Computed values

ScTe2 in P-3m1, No. 164 was studied in r²SCAN+rVV10, where its theoretical density equals 5.48 g/cm3, its energy relative to competing phases equals 158 meV/atom, its E_coh per atom equals 4.09 eV/atom and its DOS(EF) equals 0.60 per eV per atom.